Simulation summary

At the MACE-MPA-0 (machine-learned potential) level, AgCu$_2$Al (space group F$\bar{4}$3m, no. 216) shows a lowest optical-branch frequency at the BZ center (negative for an imaginary mode) of 118.4 1/cm.
According to DFT-r2SCAN, LaSc (space group P4/mmm, no. 123) (+2% biaxial strain parallel to (001)) (remark: doubtful: it relaxed to a cell whose proportions differ from the given one's by over 8%) has a D(E) averaged from about 0.2 eV below to about 0.2 eV above E$_F$ of 1.133 states/eV per atom, a mean Fermi velocity ⟨v$_F$⟩ of 4.088 10⁵ m/s, a strain energy per atom of 1.564 meV atom⁻¹ and a mean biaxial stress (tension positive) of 0.324 GPa.